Relaxed structures from a DFT study of these cases:
- Mo(CO)6 adsorbed on amorphous HfO2 with 6.7 F per nm²
- the reaction Mo(CO)6 → Mo(CO)5* + CO on amorphous HfO2 with 6.7 F per nm²

They can include metastable forms and reference structures, such as a clean host or a free molecule. Learned potentials proposed many of the starting structures, and made any amorphous part.

A slab (C6F8H6Hf28MoO61), relaxed in r2SCAN+rVV10 with the first 49 atoms held:
110
Lattice="11.0452 0 0 -0.3012 10.8186 0 0 0 32.5" pbc="T T F"
H 3.936 6.808 6
O 4.146 7.474 6.655
H 0.503 1.544 7.021
H 2.618 3.776 7.006
O 1.034 0.885 7.479
O 1.971 3.436 7.627
H 6.892 8.544 7.691
O 1.544 9.102 7.87
O 9.528 8.735 8.066
Hf 3.057 7.979 8.209
H 4.377 10.627 8.22
O 2.018 6.307 8.3
O 4.565 9.685 8.312
O 6.901 8.256 8.61
Hf -0.088 9.996 8.558
O 10.165 4.413 8.75
Hf 2.333 1.742 8.914
O 4.261 1.958 8.916
Hf 1.026 4.792 8.981
H 6.879 6.044 8.958
O 9.872 0.572 9.287
O 6.962 5.309 9.578
O 7.57 2.533 9.751
Hf 8.725 8.243 9.782
O 1.72 0.124 9.932
Hf 5.617 9.168 10.042
O 1.548 3.061 10.13
Hf 8.717 4.309 10.109
O 3.958 7.954 10.117
Hf 5.618 2.347 10.356
O 9.403 6.454 10.39
O 10.53 9.066 10.431
O 5.564 0.263 10.567
Hf 8.797 1.012 10.78
O 7.66 9.826 10.836
O 0.983 5.385 10.872
O 5.046 4.194 10.951
O 6.887 7.56 10.973
O 9.74 2.813 11.216
Hf 6.206 5.764 11.69
O 1.466 8.172 11.661
Hf 0.732 10.249 11.7
Hf -0.152 6.857 11.828
Hf 0.517 3.438 11.92
O 7.726 4.499 11.956
O 4.279 2.08 12.061
O 6.846 1.814 12.203
Hf 3.387 7.977 12.179
O 5.192 9.052 12.168
O 9.953 0.186 12.264
O 0.983 1.503 12.351
O 4.182 6.147 12.362
O 10.293 5.046 12.609
O 2.785 10.201 12.585
Hf 5.148 0.309 12.655
Hf 7.389 8.711 12.736
Hf 4.028 3.966 12.795
O 9.413 8.125 12.804
O 2.044 4.126 13.19
O 6.874 6.835 13.377
O 6.681 10.449 13.52
Hf 7.378 3.162 13.627
O 5.767 4.375 13.648
O 0.425 9.904 13.724
O 0.397 6.863 13.931
Hf 10.742 1.074 13.994
O -0.044 3.157 14.247
O 2.967 8.104 14.232
O 8.808 1.786 14.327
O 3.777 2.783 14.542
O 4.441 0.167 14.577
Hf 10.284 5.136 14.592
O 8.297 4.739 14.754
Hf 10.134 8.612 14.756
Hf 2.225 10.125 14.756
O 7.888 8.675 14.894
O 1.539 1.201 15.027
O 6.432 1.867 15.121
Hf 1.898 3.337 15.13
Hf 7.843 0.179 15.189
Hf 7.489 6.61 15.237
O 9.559 10.516 15.348
O 3.296 5.232 15.428
Hf 1.896 6.871 15.399
O 9.483 6.825 15.617
F 5.457 7.126 15.65
O 0.828 5.04 15.846
Hf 4.597 1.684 15.923
O 0.949 8.628 15.861
F 3.312 0.002 16.641
F 5.19 3.655 16.704
Hf 4.622 5.603 16.816
F 2.832 2.686 16.875
F 6.772 5.636 16.929
F 6.579 10.668 16.866
F 3.139 7.157 17.068
O 5.04 1.388 18.244
O 5.598 7.787 18.304
F 4.135 5.299 18.634
O 1.339 9.343 18.862
C 4.841 0.528 18.996
C 5.082 8.544 18.993
C 2.353 9.521 19.34
Mo 4.183 9.848 20.268
C 5.991 10.178 21.184
C 3.788 8.245 21.541
C 3.576 0.339 21.588
O 7.003 10.37 21.674
O 3.574 7.365 22.229
O 3.086 1.069 22.311

A slab (C6F8H6Hf28MoO61), relaxed in r2SCAN+rVV10 with the first 49 atoms held:
110
Lattice="11.0452 0 0 -0.3012 10.8186 0 0 0 32.5" pbc="T T F"
H 3.936 6.808 6
O 4.146 7.474 6.655
H 0.503 1.544 7.021
H 2.618 3.776 7.006
O 1.034 0.885 7.479
O 1.971 3.436 7.627
H 6.892 8.544 7.691
O 1.544 9.102 7.87
O 9.528 8.735 8.066
Hf 3.057 7.979 8.209
H 4.377 10.627 8.22
O 2.018 6.307 8.3
O 4.565 9.685 8.312
O 6.901 8.256 8.61
Hf -0.088 9.996 8.558
O 10.165 4.413 8.75
Hf 2.333 1.742 8.914
O 4.261 1.958 8.916
Hf 1.026 4.792 8.981
H 6.879 6.044 8.958
O 9.872 0.572 9.287
O 6.962 5.309 9.578
O 7.57 2.533 9.751
Hf 8.725 8.243 9.782
O 1.72 0.124 9.932
Hf 5.617 9.168 10.042
O 1.548 3.061 10.13
Hf 8.717 4.309 10.109
O 3.958 7.954 10.117
Hf 5.618 2.347 10.356
O 9.403 6.454 10.39
O 10.53 9.066 10.431
O 5.564 0.263 10.567
Hf 8.797 1.012 10.78
O 7.66 9.826 10.836
O 0.983 5.385 10.872
O 5.046 4.194 10.951
O 6.887 7.56 10.973
O 9.74 2.813 11.216
Hf 6.206 5.764 11.69
O 1.466 8.172 11.661
Hf 0.732 10.249 11.7
Hf -0.152 6.857 11.828
Hf 0.517 3.438 11.92
O 7.726 4.499 11.956
O 4.279 2.08 12.061
O 6.846 1.814 12.203
Hf 3.387 7.977 12.179
O 5.192 9.052 12.168
O 9.957 0.184 12.264
O 0.987 1.502 12.349
O 4.183 6.147 12.357
O 10.299 5.049 12.622
O 2.786 10.203 12.587
Hf 5.145 0.306 12.653
Hf 7.388 8.713 12.733
Hf 4.027 3.969 12.793
O 9.415 8.121 12.803
O 2.044 4.123 13.177
O 6.847 6.849 13.39
O 6.68 10.444 13.515
Hf 7.376 3.163 13.626
O 5.765 4.372 13.652
O 0.435 9.905 13.725
O 0.395 6.867 13.938
Hf 10.752 1.079 13.992
O -0.035 3.159 14.239
O 2.974 8.107 14.233
O 8.818 1.796 14.316
O 3.774 2.768 14.524
O 4.45 0.153 14.578
Hf 10.282 5.126 14.608
O 8.281 4.766 14.726
Hf 10.144 8.614 14.755
Hf 2.231 10.128 14.766
O 7.911 8.684 14.885
O 1.545 1.207 15.033
O 6.444 1.841 15.141
Hf 1.903 3.342 15.116
Hf 7.865 0.181 15.177
Hf 7.505 6.63 15.241
O 9.58 10.525 15.345
O 3.308 5.237 15.356
Hf 1.897 6.875 15.396
O 9.493 6.827 15.63
F 5.492 7.195 15.742
O 0.85 5.046 15.841
Hf 4.582 1.678 15.915
O 0.963 8.637 15.866
F 3.333 0.061 16.65
F 5.234 3.673 16.611
Hf 4.63 5.596 16.75
F 2.862 2.734 16.871
F 6.794 5.659 16.947
F 6.759 10.652 16.919
O 9.502 3.457 17.011
F 3.159 7.107 17.062
C 8.92 3.087 17.925
O 5.333 1.555 18.176
F 4.262 5.278 18.589
C 6.312 1.901 18.69
O 8.869 10.328 19.123
C 8.745 0.549 19.312
Mo 7.995 2.445 19.635
C 7.275 4.361 19.918
O 6.911 5.428 20.074
C 9.727 2.943 20.673
O 10.668 3.207 21.255
C 7.15 1.843 21.419
O 6.685 1.515 22.405

A slab (C6F8H6Hf28MoO61), relaxed in r2SCAN+rVV10 with the first 49 atoms held:
110
Lattice="11.0452 0 0 -0.3012 10.8186 0 0 0 32.5" pbc="T T F"
H 3.936 6.808 6
O 4.146 7.474 6.655
H 0.503 1.544 7.021
H 2.618 3.776 7.006
O 1.034 0.885 7.479
O 1.971 3.436 7.627
H 6.892 8.544 7.691
O 1.544 9.102 7.87
O 9.528 8.735 8.066
Hf 3.057 7.979 8.209
H 4.377 10.627 8.22
O 2.018 6.307 8.3
O 4.565 9.685 8.312
O 6.901 8.256 8.61
Hf -0.088 9.996 8.558
O 10.165 4.413 8.75
Hf 2.333 1.742 8.914
O 4.261 1.958 8.916
Hf 1.026 4.792 8.981
H 6.879 6.044 8.958
O 9.872 0.572 9.287
O 6.962 5.309 9.578
O 7.57 2.533 9.751
Hf 8.725 8.243 9.782
O 1.72 0.124 9.932
Hf 5.617 9.168 10.042
O 1.548 3.061 10.13
Hf 8.717 4.309 10.109
O 3.958 7.954 10.117
Hf 5.618 2.347 10.356
O 9.403 6.454 10.39
O 10.53 9.066 10.431
O 5.564 0.263 10.567
Hf 8.797 1.012 10.78
O 7.66 9.826 10.836
O 0.983 5.385 10.872
O 5.046 4.194 10.951
O 6.887 7.56 10.973
O 9.74 2.813 11.216
Hf 6.206 5.764 11.69
O 1.466 8.172 11.661
Hf 0.732 10.249 11.7
Hf -0.152 6.857 11.828
Hf 0.517 3.438 11.92
O 7.726 4.499 11.956
O 4.279 2.08 12.061
O 6.846 1.814 12.203
Hf 3.387 7.977 12.179
O 5.192 9.052 12.168
O 9.939 0.185 12.27
O 0.975 1.489 12.341
O 4.182 6.144 12.361
O 10.291 5.047 12.603
O 2.769 10.194 12.586
Hf 5.163 0.323 12.651
Hf 7.395 8.704 12.743
Hf 4.034 3.96 12.817
O 9.405 8.121 12.828
O 2.052 4.093 13.195
O 6.862 6.836 13.389
O 6.707 10.457 13.512
Hf 7.388 3.18 13.608
O 5.774 4.395 13.663
O 0.407 9.885 13.731
O 0.405 6.857 13.931
Hf 10.733 1.064 13.989
O -0.039 3.143 14.207
O 2.979 8.083 14.231
O 8.799 1.784 14.341
O 3.787 2.727 14.547
O 4.452 0.109 14.557
Hf 10.3 5.126 14.586
Hf 2.227 10.104 14.747
O 8.311 4.727 14.753
Hf 10.121 8.613 14.79
O 7.862 8.668 14.927
O 1.547 1.164 15.008
O 6.405 1.902 14.982
Hf 1.9 3.29 15.14
Hf 7.792 0.229 15.182
Hf 7.493 6.595 15.243
O 3.317 5.158 15.383
Hf 1.912 6.849 15.397
O 9.519 10.528 15.354
O 9.484 6.805 15.599
O 0.853 5.031 15.828
F 5.478 7.115 15.768
Hf 4.632 1.609 15.91
O 0.965 8.61 15.872
F 3.346 0.02 16.642
F 6.483 0.159 16.747
F 5.226 3.513 16.789
Hf 4.639 5.49 16.779
F 2.879 2.628 16.88
F 6.783 5.555 16.916
O -0.035 2.49 17.045
F 3.177 7.051 17.052
O 9.514 8.841 17.774
C 10.881 1.759 17.922
C 9.825 9.761 18.383
F 4.222 5.272 18.616
C 1.572 0.024 19.48
Mo 10.613 0.557 19.53
O 2.371 10.558 19.485
C 8.635 1.106 19.569
O 7.54 1.426 19.567
C 0.04 2.163 20.739
C 10.049 10.211 21.22
O 0.295 3.05 21.406
O 9.907 9.574 22.154

A slab (C6F8H6Hf28MoO61), relaxed in r2SCAN+rVV10 with the first 49 atoms held:
110
Lattice="11.0452 0 0 -0.3012 10.8186 0 0 0 32.5" pbc="T T F"
H 3.936 6.808 6
O 4.146 7.474 6.655
H 0.503 1.544 7.021
H 2.618 3.776 7.006
O 1.034 0.885 7.479
O 1.971 3.436 7.627
H 6.892 8.544 7.691
O 1.544 9.102 7.87
O 9.528 8.735 8.066
Hf 3.057 7.979 8.209
H 4.377 10.627 8.22
O 2.018 6.307 8.3
O 4.565 9.685 8.312
O 6.901 8.256 8.61
Hf -0.088 9.996 8.558
O 10.165 4.413 8.75
Hf 2.333 1.742 8.914
O 4.261 1.958 8.916
Hf 1.026 4.792 8.981
H 6.879 6.044 8.958
O 9.872 0.572 9.287
O 6.962 5.309 9.578
O 7.57 2.533 9.751
Hf 8.725 8.243 9.782
O 1.72 0.124 9.932
Hf 5.617 9.168 10.042
O 1.548 3.061 10.13
Hf 8.717 4.309 10.109
O 3.958 7.954 10.117
Hf 5.618 2.347 10.356
O 9.403 6.454 10.39
O 10.53 9.066 10.431
O 5.564 0.263 10.567
Hf 8.797 1.012 10.78
O 7.66 9.826 10.836
O 0.983 5.385 10.872
O 5.046 4.194 10.951
O 6.887 7.56 10.973
O 9.74 2.813 11.216
Hf 6.206 5.764 11.69
O 1.466 8.172 11.661
Hf 0.732 10.249 11.7
Hf -0.152 6.857 11.828
Hf 0.517 3.438 11.92
O 7.726 4.499 11.956
O 4.279 2.08 12.061
O 6.846 1.814 12.203
Hf 3.387 7.977 12.179
O 5.192 9.052 12.168
O 9.938 0.183 12.273
O 0.971 1.492 12.352
O 4.181 6.144 12.359
O 10.303 5.041 12.61
O 2.766 10.193 12.585
Hf 5.16 0.323 12.651
Hf 7.39 8.71 12.744
Hf 4.036 3.96 12.814
O 9.407 8.112 12.817
O 2.052 4.091 13.184
O 6.846 6.848 13.4
O 6.7 10.461 13.521
Hf 7.388 3.183 13.609
O 5.772 4.396 13.66
O 0.408 9.891 13.73
O 0.407 6.851 13.936
Hf 10.732 1.061 14
O -0.04 3.141 14.247
O 2.974 8.081 14.235
O 8.797 1.781 14.337
O 3.796 2.722 14.546
O 4.447 0.105 14.553
Hf 10.306 5.123 14.596
O 8.317 4.764 14.701
Hf 10.124 8.614 14.768
Hf 2.223 10.106 14.754
O 7.878 8.676 14.902
O 1.534 1.169 15.026
O 6.405 1.914 14.991
Hf 1.914 3.298 15.127
Hf 7.79 0.234 15.189
Hf 7.503 6.613 15.247
O 3.315 5.151 15.366
Hf 1.908 6.857 15.414
O 9.518 10.519 15.366
O 9.502 6.816 15.63
F 5.523 7.123 15.839
Hf 4.628 1.598 15.916
O 0.859 5.025 15.852
O 0.959 8.615 15.865
F 3.352 0.017 16.647
F 6.445 0.167 16.735
F 6.761 5.359 16.771
Hf 4.648 5.469 16.756
F 2.827 2.636 16.871
F 5.164 3.457 16.862
F 3.232 7.056 17.017
O 9.479 3.573 17.191
O 7.743 7.692 17.852
C 9.383 4.295 18.076
O 0.915 6.901 18.545
C 8.284 6.936 18.534
F 4.312 5.337 18.622
C -0.027 6.427 18.979
Mo 9.278 5.582 19.657
C 7.491 4.712 20.23
O 6.514 4.212 20.527
C 10.337 4.205 20.791
C 9.223 6.866 21.275
O 10.921 3.45 21.412
O 9.194 7.577 22.164

A slab (C6F8H6Hf28MoO61), relaxed in r2SCAN+rVV10 with the first 49 atoms held:
110
Lattice="11.0452 0 0 -0.3012 10.8186 0 0 0 32.5" pbc="T T F"
H 3.936 6.808 6
O 4.146 7.474 6.655
H 0.503 1.544 7.021
H 2.618 3.776 7.006
O 1.034 0.885 7.479
O 1.971 3.436 7.627
H 6.892 8.544 7.691
O 1.544 9.102 7.87
O 9.528 8.735 8.066
Hf 3.057 7.979 8.209
H 4.377 10.627 8.22
O 2.018 6.307 8.3
O 4.565 9.685 8.312
O 6.901 8.256 8.61
Hf -0.088 9.996 8.558
O 10.165 4.413 8.75
Hf 2.333 1.742 8.914
O 4.261 1.958 8.916
Hf 1.026 4.792 8.981
H 6.879 6.044 8.958
O 9.872 0.572 9.287
O 6.962 5.309 9.578
O 7.57 2.533 9.751
Hf 8.725 8.243 9.782
O 1.72 0.124 9.932
Hf 5.617 9.168 10.042
O 1.548 3.061 10.13
Hf 8.717 4.309 10.109
O 3.958 7.954 10.117
Hf 5.618 2.347 10.356
O 9.403 6.454 10.39
O 10.53 9.066 10.431
O 5.564 0.263 10.567
Hf 8.797 1.012 10.78
O 7.66 9.826 10.836
O 0.983 5.385 10.872
O 5.046 4.194 10.951
O 6.887 7.56 10.973
O 9.74 2.813 11.216
Hf 6.206 5.764 11.69
O 1.466 8.172 11.661
Hf 0.732 10.249 11.7
Hf -0.152 6.857 11.828
Hf 0.517 3.438 11.92
O 7.726 4.499 11.956
O 4.279 2.08 12.061
O 6.846 1.814 12.203
Hf 3.387 7.977 12.179
O 5.192 9.052 12.168
O 9.957 0.184 12.264
O 0.987 1.502 12.349
O 4.183 6.147 12.357
O 10.299 5.049 12.623
O 2.787 10.203 12.587
Hf 5.144 0.305 12.653
Hf 7.388 8.713 12.732
Hf 4.027 3.969 12.793
O 9.416 8.121 12.803
O 2.044 4.123 13.177
O 6.846 6.85 13.39
O 6.68 10.444 13.515
Hf 7.376 3.162 13.626
O 5.765 4.372 13.652
O 0.436 9.905 13.725
O 0.395 6.867 13.938
Hf 10.752 1.079 13.992
O -0.034 3.159 14.24
O 2.975 8.107 14.233
O 8.818 1.796 14.315
O 3.774 2.768 14.524
O 4.451 0.153 14.578
Hf 10.282 5.125 14.609
O 8.281 4.768 14.724
Hf 10.145 8.614 14.754
Hf 2.231 10.128 14.767
O 7.912 8.684 14.884
O 1.546 1.206 15.033
O 6.445 1.842 15.141
Hf 1.904 3.343 15.117
Hf 7.865 0.181 15.176
Hf 7.506 6.63 15.239
O 9.58 10.525 15.346
O 3.308 5.236 15.357
Hf 1.897 6.875 15.397
O 9.493 6.827 15.631
F 5.494 7.196 15.742
O 0.85 5.046 15.842
Hf 4.583 1.678 15.915
O 0.963 8.638 15.867
F 5.234 3.673 16.61
F 3.334 0.061 16.651
Hf 4.633 5.597 16.748
F 2.862 2.734 16.872
F 6.797 5.658 16.943
F 6.751 10.649 16.914
O 9.505 3.464 16.992
F 3.159 7.104 17.063
C 8.929 3.093 17.909
O 5.34 1.558 18.174
F 4.288 5.288 18.594
C 6.321 1.908 18.683
O 8.859 10.321 19.111
C 8.746 0.546 19.297
Mo 8.009 2.447 19.622
C 7.293 4.365 19.913
O 6.924 5.429 20.074
C 9.753 2.922 20.651
O 10.707 3.162 21.221
C 7.158 1.845 21.403
O 6.682 1.514 22.383

A slab (C6F8H6Hf28MoO61), relaxed in r2SCAN+rVV10 with the first 49 atoms held:
110
Lattice="11.0452 0 0 -0.3012 10.8186 0 0 0 32.5" pbc="T T F"
H 3.936 6.808 6
O 4.146 7.474 6.655
H 0.503 1.544 7.021
H 2.618 3.776 7.006
O 1.034 0.885 7.479
O 1.971 3.436 7.627
H 6.892 8.544 7.691
O 1.544 9.102 7.87
O 9.528 8.735 8.066
Hf 3.057 7.979 8.209
H 4.377 10.627 8.22
O 2.018 6.307 8.3
O 4.565 9.685 8.312
O 6.901 8.256 8.61
Hf -0.088 9.996 8.558
O 10.165 4.413 8.75
Hf 2.333 1.742 8.914
O 4.261 1.958 8.916
Hf 1.026 4.792 8.981
H 6.879 6.044 8.958
O 9.872 0.572 9.287
O 6.962 5.309 9.578
O 7.57 2.533 9.751
Hf 8.725 8.243 9.782
O 1.72 0.124 9.932
Hf 5.617 9.168 10.042
O 1.548 3.061 10.13
Hf 8.717 4.309 10.109
O 3.958 7.954 10.117
Hf 5.618 2.347 10.356
O 9.403 6.454 10.39
O 10.53 9.066 10.431
O 5.564 0.263 10.567
Hf 8.797 1.012 10.78
O 7.66 9.826 10.836
O 0.983 5.385 10.872
O 5.046 4.194 10.951
O 6.887 7.56 10.973
O 9.74 2.813 11.216
Hf 6.206 5.764 11.69
O 1.466 8.172 11.661
Hf 0.732 10.249 11.7
Hf -0.152 6.857 11.828
Hf 0.517 3.438 11.92
O 7.726 4.499 11.956
O 4.279 2.08 12.061
O 6.846 1.814 12.203
Hf 3.387 7.977 12.179
O 5.192 9.052 12.168
O 9.957 0.184 12.264
O 0.987 1.502 12.349
O 4.183 6.147 12.357
O 10.298 5.049 12.622
O 2.787 10.203 12.587
Hf 5.145 0.306 12.653
Hf 7.388 8.713 12.733
Hf 4.027 3.969 12.793
O 9.415 8.121 12.803
O 2.044 4.123 13.178
O 6.847 6.849 13.39
O 6.68 10.444 13.515
Hf 7.376 3.162 13.626
O 5.764 4.372 13.652
O 0.435 9.905 13.725
O 0.395 6.866 13.937
Hf 10.751 1.079 13.992
O -0.036 3.159 14.239
O 2.974 8.107 14.233
O 8.817 1.795 14.315
O 3.774 2.768 14.524
O 4.451 0.152 14.578
Hf 10.282 5.126 14.608
O 8.281 4.766 14.727
Hf 10.144 8.615 14.755
Hf 2.231 10.128 14.766
O 7.91 8.684 14.886
O 1.545 1.206 15.033
O 6.444 1.843 15.139
Hf 1.903 3.342 15.117
Hf 7.865 0.181 15.177
Hf 7.505 6.63 15.241
O 9.58 10.525 15.346
O 3.307 5.236 15.357
Hf 1.896 6.875 15.396
O 9.492 6.827 15.63
F 5.491 7.194 15.741
O 0.848 5.046 15.842
Hf 4.583 1.678 15.915
O 0.962 8.637 15.867
F 3.331 0.06 16.649
F 5.235 3.673 16.61
Hf 4.629 5.595 16.75
F 2.862 2.733 16.871
F 6.794 5.66 16.947
F 6.75 10.658 16.917
O 9.496 3.439 17.015
F 3.158 7.107 17.062
C 8.912 3.076 17.93
O 5.322 1.559 18.179
F 4.264 5.278 18.59
C 6.297 1.909 18.698
O 8.823 10.316 19.158
C 8.713 0.543 19.336
Mo 7.981 2.449 19.643
C 7.278 4.374 19.916
O 6.923 5.444 20.067
C 9.721 2.931 20.676
O 10.671 3.18 21.25
C 7.13 1.863 21.429
O 6.661 1.547 22.417

A slab (C5F8H6Hf28MoO60), relaxed in r2SCAN+rVV10 with the first 49 atoms held:
108
Lattice="11.0452 0 0 -0.3012 10.8186 0 0 0 32.5" pbc="T T F"
H 3.936 6.808 6
O 4.146 7.474 6.655
H 0.503 1.544 7.021
H 2.618 3.776 7.006
O 1.034 0.885 7.479
O 1.971 3.436 7.627
H 6.892 8.544 7.691
O 1.544 9.102 7.87
O 9.528 8.735 8.066
Hf 3.057 7.979 8.209
H 4.377 10.627 8.22
O 2.018 6.307 8.3
O 4.565 9.685 8.312
O 6.901 8.256 8.61
Hf -0.088 9.996 8.558
O 10.165 4.413 8.75
Hf 2.333 1.742 8.914
O 4.261 1.958 8.916
Hf 1.026 4.792 8.981
H 6.879 6.044 8.958
O 9.872 0.572 9.287
O 6.962 5.309 9.578
O 7.57 2.533 9.751
Hf 8.725 8.243 9.782
O 1.72 0.124 9.932
Hf 5.617 9.168 10.042
O 1.548 3.061 10.13
Hf 8.717 4.309 10.109
O 3.958 7.954 10.117
Hf 5.618 2.347 10.356
O 9.403 6.454 10.39
O 10.53 9.066 10.431
O 5.564 0.263 10.567
Hf 8.797 1.012 10.78
O 7.66 9.826 10.836
O 0.983 5.385 10.872
O 5.046 4.194 10.951
O 6.887 7.56 10.973
O 9.74 2.813 11.216
Hf 6.206 5.764 11.69
O 1.466 8.172 11.661
Hf 0.732 10.249 11.7
Hf -0.152 6.857 11.828
Hf 0.517 3.438 11.92
O 7.726 4.499 11.956
O 4.279 2.08 12.061
O 6.846 1.814 12.203
Hf 3.387 7.977 12.179
O 5.192 9.052 12.168
O 9.973 0.188 12.25
O 0.999 1.508 12.343
O 4.188 6.146 12.36
O 10.29 5.047 12.609
O 2.796 10.201 12.581
Hf 5.135 0.3 12.654
Hf 7.383 8.706 12.742
Hf 4.022 3.968 12.79
O 9.407 8.126 12.8
O 2.041 4.138 13.186
O 6.856 6.832 13.389
O 6.678 10.446 13.515
Hf 7.377 3.177 13.615
O 5.765 4.356 13.649
O 0.439 9.904 13.717
O 0.388 6.871 13.931
Hf 10.769 1.079 13.98
O -0.044 3.161 14.244
O 2.97 8.108 14.23
O 8.816 1.789 14.285
O 3.774 2.793 14.535
O 4.448 0.175 14.585
Hf 10.277 5.145 14.592
O 8.289 4.735 14.754
Hf 10.139 8.605 14.753
Hf 2.228 10.12 14.762
O 7.886 8.679 14.899
O 1.55 1.211 15.014
Hf 1.895 3.352 15.127
Hf 7.888 0.214 15.153
O 6.455 1.798 15.23
Hf 7.467 6.609 15.254
O 9.587 10.525 15.31
O 3.319 5.253 15.427
Hf 1.904 6.871 15.406
O 9.467 6.824 15.615
F 5.474 7.17 15.735
O 0.83 5.048 15.834
Hf 4.55 1.7 15.94
O 0.947 8.635 15.855
F 3.298 0.018 16.631
F 5.188 3.643 16.696
F 2.814 2.691 16.867
Hf 4.581 5.594 16.891
F 6.757 5.606 16.937
F 3.098 7.152 17.078
F 7.209 10.662 17.079
O 5.032 1.27 18.243
F 3.833 5.035 18.538
O 5.316 7.327 18.532
C 5.829 8.353 18.695
C 5.666 0.467 18.801
O 9.502 8.26 18.792
C 8.562 8.871 19
Mo 6.844 10.006 19.188
C 8.271 0.729 20.004
O 8.867 1.532 20.549
C 6.42 9.513 21.05
O 6.167 9.222 22.13

A slab (C5F8H6Hf28MoO60), relaxed in r2SCAN+rVV10 with the first 49 atoms held:
108
Lattice="11.0452 0 0 -0.3012 10.8186 0 0 0 32.5" pbc="T T F"
H 3.936 6.808 6
O 4.146 7.474 6.655
H 0.503 1.544 7.021
H 2.618 3.776 7.006
O 1.034 0.885 7.479
O 1.971 3.436 7.627
H 6.892 8.544 7.691
O 1.544 9.102 7.87
O 9.528 8.735 8.066
Hf 3.057 7.979 8.209
H 4.377 10.627 8.22
O 2.018 6.307 8.3
O 4.565 9.685 8.312
O 6.901 8.256 8.61
Hf -0.088 9.996 8.558
O 10.165 4.413 8.75
Hf 2.333 1.742 8.914
O 4.261 1.958 8.916
Hf 1.026 4.792 8.981
H 6.879 6.044 8.958
O 9.872 0.572 9.287
O 6.962 5.309 9.578
O 7.57 2.533 9.751
Hf 8.725 8.243 9.782
O 1.72 0.124 9.932
Hf 5.617 9.168 10.042
O 1.548 3.061 10.13
Hf 8.717 4.309 10.109
O 3.958 7.954 10.117
Hf 5.618 2.347 10.356
O 9.403 6.454 10.39
O 10.53 9.066 10.431
O 5.564 0.263 10.567
Hf 8.797 1.012 10.78
O 7.66 9.826 10.836
O 0.983 5.385 10.872
O 5.046 4.194 10.951
O 6.887 7.56 10.973
O 9.74 2.813 11.216
Hf 6.206 5.764 11.69
O 1.466 8.172 11.661
Hf 0.732 10.249 11.7
Hf -0.152 6.857 11.828
Hf 0.517 3.438 11.92
O 7.726 4.499 11.956
O 4.279 2.08 12.061
O 6.846 1.814 12.203
Hf 3.387 7.977 12.179
O 5.192 9.052 12.168
O 9.97 0.184 12.253
O 0.998 1.505 12.346
O 4.189 6.146 12.359
O 10.298 5.049 12.627
O 2.795 10.203 12.583
Hf 5.133 0.299 12.655
Hf 7.385 8.713 12.737
Hf 4.021 3.968 12.791
O 9.414 8.124 12.793
O 2.041 4.129 13.173
O 6.843 6.846 13.39
O 6.677 10.445 13.527
Hf 7.384 3.179 13.607
O 5.764 4.351 13.656
O 0.445 9.907 13.72
O 0.391 6.871 13.936
Hf 10.765 1.081 13.982
O -0.036 3.158 14.236
O 2.974 8.112 14.229
O 8.814 1.791 14.281
O 3.768 2.777 14.522
O 4.446 0.167 14.586
Hf 10.277 5.126 14.617
O 8.274 4.772 14.711
Hf 10.147 8.61 14.743
Hf 2.23 10.128 14.772
O 7.917 8.683 14.875
O 1.548 1.209 15.032
Hf 1.898 3.355 15.117
Hf 7.887 0.205 15.172
Hf 7.505 6.634 15.243
O 6.464 1.777 15.251
O 9.596 10.529 15.321
O 3.307 5.249 15.354
Hf 1.898 6.877 15.397
O 9.493 6.829 15.628
F 5.496 7.217 15.742
O 0.851 5.053 15.835
Hf 4.552 1.696 15.936
O 0.961 8.644 15.859
F 5.217 3.687 16.592
F 3.326 0.066 16.657
Hf 4.632 5.61 16.753
F 2.841 2.745 16.872
F 6.785 5.666 16.935
O 9.482 3.453 16.962
F 3.163 7.136 17.044
F 7.18 10.451 17.061
C 8.987 2.54 17.465
O 5.288 1.58 18.169
O -0.113 10.522 18.341
C 10.204 0.173 18.452
C 6.411 1.55 18.496
Mo 8.313 1.039 18.645
F 4.246 5.32 18.584
C 8.845 2.278 20.08
C 7.558 10.527 20.164
O 9.143 3.014 20.909
O 7.342 9.875 21.073
